crystal, space group, system, functional, remark, surface energy [J/m²]
wurtzite MgTe(11-20) surface, -, 9.1 Å film, DFT (LDA), doubtful: it includes the strain energy of another functional's geometry, 0.39
InGaNSb(11-20) surface, "P3m1, no. 156", 3.9 Å film, DFT-PBEsol, -, 0.24